Calculated properties

## Ir(111), with a quarter layer of O in fcc hollows (2×2), surface O atom (bonded to 3 Ir, and to Hf of the adsorbate; 0.1 Å above the adsorbate-free surface's top heavy atom) beside intact adsorbed Hf(NMe2)4, coverage 0.98 per nm²
r²SCAN+rVV10 results
distance from O to its nearest bonded Ir neighbour: 2.09 Å
longest O–Ir bond: 2.12 Å
d(O–Hf_ads): 2.20 Å

## free-standing Hf0.5Zr0.5O2 slab (parent phase: antipolar orthorhombic Pbca, orientation: (001), cation layers: 5), orientation given in the axes of a 10.0 × 5.2 × 5.1 Å cell, Hf planes alternating with Zr planes, both faces clean
r²SCAN+rVV10 results
remark: not checked against measurements
average metal–oxygen bond distance for surface O bonded to 2 cations: 2.00 Å
mean net Bader charge of surface O coordinated to 2 metal atoms: -1.26 e
average metal–oxygen bond distance for surface O bonded to 3 cations: 2.13 Å
mean net Bader charge of surface O coordinated to 3 metal atoms: -1.32 e
average metal–oxygen bond distance for surface O bonded to 4 cations: 2.24 Å
mean net Bader charge of surface O coordinated to 4 metal atoms: -1.36 e

## RuAl (space group Pm-3m), Cu on Ru's site at the antiphase boundary on (112), with a shift of 1/2[11-1], after sliding sideways from the ideal structure
RPBE on r²SCAN geometries results
remark: not checked against measurements
ΔE_seg (site adjacent to the fault plane, nearest position, negative = segregation favored): 0.139 eV

## TiCp adsorbed on Si-terminated TiSi(210) (axes b < c < a)
optB88-vdW//rev-vdW-DF2 results
remark: the same calculation in rev-vdW-DF2 missed its lab check
formation energy relative to Ti(s), CH4(g) and H2(g): 4.19 eV

## the gas-phase reaction BH2(OH) → BH2 + OH
a collision-limit estimate on ωB97M(2)//PBE0-D3(BJ) results
remark: not checked against measurements
log₁₀ of the upper-bound high-pressure-limit rate coefficient in s⁻¹ at 200 °C: -52.4
log₁₀ of the upper-bound high-pressure-limit rate coefficient in s⁻¹ at 300 °C: -40.1
log₁₀ of the upper-bound high-pressure-limit rate coefficient in s⁻¹ at 400 °C: -31.4

## monoclinic hafnia, Ir_i center, N↑ − N↓ equivalent to 1 μB at q = +4 and 0 μB at q = +3
DFT (r2SCAN) results
remark: an unsure charge correction; this method missed its lab check
(+4/+3) transition level above the valence band: 0.25 eV
(+4/+3) transition level below the conduction band: 4.33 eV

## reaction Mo(CH2CHCH2)Cp(CO)2* → Mo(CH2CHCH2)(CO)2* + (Cp)* on Mo(110) precovered with 4.6 H per nm², A = 1.75 nm²
harmonic transition-state theory on rev-vdW-DF2 results
remark: this method missed its lab check on clean surfaces' barriers; may be too fast, as any rise to the separated fragments isn't counted; DFT didn't follow the whole path
log10 of the reactive sticking coefficient at 300 °C, neglecting site blocking by the layer: 0.0

## the reaction Ti(N(CH3)2)2Cl2* + Si* → Ti(N(CH3)2)2Cl* + SiCl* on Si-terminated C54-TiSi2(111)
harmonic transition-state theory on rev-vdW-DF2 results
remark: this method missed its lab check on barriers; the barrier may be too low, as DFT didn't follow the whole path
log10 of the reverse reaction rate per site in s⁻¹ at unit coverages and 300 °C: 9.2

## gas-phase dissociative ionization e⁻ + Mo(MeCp)(CO) → Mo(MeCp)⁺ + CO + 2 e⁻
r²SCAN-D4//ωB97X-D3(BJ) results
remark: not checked against measurements; a ground state's spin is unsure
thermochemical threshold at 0 K: 8.17 eV

## CF3COOH adsorbed on amorphous Si3N4 with 4.3 NH2 and 4.3 NH per nm², coverage 0.86 per nm², reacted: split into C2O2F3 (on Si) and H (on N), 1 O-H bond opened
r²SCAN+rVV10 results
remark: not checked against measurements; one small patch, and a learned potential made the glass; the surface is metastable, as it has a lower form; other products may be lower
reactive adsorption energy from the gas (negative if exothermic): -2.60 eV

## monolayer puckered SnS (free-standing) containing C_S
r²SCAN+rVV10 results
remark: an unsure charge correction; such values missed their lab check
(+2/+1) double donor level above the valence band: -0.10 eV
(+2/+1) double donor level below the conduction band: 1.97 eV
(+2/+1) charge transition level relative to the vacuum level: -5.06 eV
(−1/−2) double acceptor level above the valence band: 1.32 eV
(−1/−2) double acceptor level below the conduction band: 0.55 eV
(-1/-2) charge transition level relative to the vacuum level: -3.63 eV

## +2 charged peroxide defect (self-trapped holes) in amorphous indium gallium zinc oxide (In:Ga:Zn = 3:2:1), charge +2, as a peroxide ion, with O bonded to Zn at 2.10 Å, In at 2.18 Å, and O bonded to Zn at 2.06 Å, In at 2.17 Å, In at 2.29 Å
DFT (r2SCAN) results
remark: a learned potential made the glass; the holes would rather be in the valence band
O–O bond length: 1.481 Å
largest harmonic vibrational wavenumber with only the defect atoms free to move: 852 1/cm
mean Bader charge on those oxygen atoms: -0.70 e

## amorphous In-Ga-Zn-O (In:Ga:Zn = 1:2:1), O atom (bonded to 2 In and 1 Ga; 3.16 Å from the defect) at an O vacancy (charge 0; the missing O was bonded to 2 Ga and 1 Zn; nearest metals Zn at 1.6 Å, Ga at 1.6 Å, Ga at 1.6 Å, Ga at 3.1 Å and Ga at 3.3 Å)
DFT (r2SCAN) results
remark: not checked against measurements; a learned potential made the glass; with the core hole its sign may differ
initial-state O 1s binding energy relative to the average for oxygen in the defect-free film: 0.02 eV
initial-state oxygen 1s core-electron binding energy minus that of the same atom without the defect: -0.16 eV

## WOCl4 adsorbate on a fluorinated α-Al2O3(0001) slab, 15.3 bridging F atoms/nm², intact molecule, surface coverage 0.73 nm^-2
r²SCAN+rVV10 results
sum of the net atomic Bader charges over the adsorbate: 0.03 e
adsorption-induced vacuum level shift: 0.18 eV

## AlF3/α-AlF3(01-12) with one AlF3 unit added, reaction Al* + 3 F* + 3 Ga(NMe2)3(g) → Al(NMe2)3(g) + 3 GaF(NMe2)2(g) at the added Al atom (originally bonded to 5 F), cell area 1.92 nm²
ωB97M-V//r²SCAN+rVV10 results
remark: r2SCAN+rVV10 missed its lab check on which materials etch
overall reaction energy per removed atom: 4.30 eV

## the gas-phase reaction WCl6 + H2 → WHCl5 + HCl
r²SCAN-D4//PBE0-D3(BJ) results
remark: not checked against measurements
one-step activation enthalpy at 298 K relative to the separated reactants: 134.4 kJ mol⁻¹